First-principles data

Formula  Space group  Case  Theory  Mean distance from H to 2 Al neighbours (for the defect's H, 100-site cell, one k-point) [Å]
theta-Al2O3  C2/m  Hf on Al's site next to interstitial H, charge 0, Cs symmetry  PBEsol at r²SCAN's lattice  1.789